Calculated properties

| Compound | Symmetry | System | Theory | Result |
|---|---|---|---|---|
| BaMg₅P₄ | P3̄m1, #164 | +1.5% [11̄00] uniaxial strain | r2SCAN meta-GGA | lowest ω_opt(Γ) (< 0 if imaginary) 71.60 1/cm; average ε∞ 7.683; polarization-averaged long-wavelength refractive index 2.772 |
| Hg2GeSiAs4 | I-42m | - | PET-MAD-S 1.6 (machine-learned potential) | lowest ω_opt(Γ) (< 0 if imaginary) 47.29 1/cm |
| VFeCoGa | F4̄3m, #216 | - | SevenNet-0 (machine-learned potential) | lowest ω_opt(Γ) (< 0 if imaginary) 62.40 1/cm |
| AgZn₂GaTe₄ | I4̄2m, #121 | - | DFT-LDA | lowest ω_opt(Γ) (< 0 if imaginary) 41.32 1/cm |
| Ti₅In | P6̄2m, #189 | (0001) in-plane biaxial strain of +0.5% | DFT (PBEsol) | lowest ω_opt(Γ) (< 0 if imaginary) 117.0 1/cm |
| HfZrGa | P4/nmm, #129 | - | r2SCAN meta-GGA | lowest ω_opt(Γ) (< 0 if imaginary) 73.87 1/cm |
| Lu₂HfO₅ | C2/c, #15 | - | DFT (PBEsol) | lowest ω_opt(Γ) (< 0 if imaginary) 82.66 1/cm; average ε∞ 4.332; polarization-averaged long-wavelength refractive index 2.081 |
| LaCu₂Zn₂ | I4/mmm, #139 | (110) in-plane biaxial strain of +3% | HSE06 hybrid DFT | lowest ω_opt(Γ) (< 0 if imaginary) 92.21 1/cm |